Computed values

compound & symmetry & case & theory & remark & formation energy [eV] \\
\hline
In4Ga3AlSe8 & P-42m & neutral Ga vacancy (site 3 of 3), 32-atom cell, from the pure elements & HSE06 & doubtful: it includes the strain energy of another functional's geometry & 3.81 \\
Ga3AlP2As2 & Cmm2, #35 & neutral phosphorus-on-gallium antisite (site 2 of 2), supercell size: 32 atoms, reference: pure elements & mBEEF & doubtful: it includes the strain energy of another functional's geometry & 3.10 \\